First-principles data

compound & space group & system & method & ionization potential [eV] \\
\hline
HgSbAs & No. 160 & (11$\bar{2}$0) facet, thickness t = 5.8 Å & HSE06 & 4.72 \\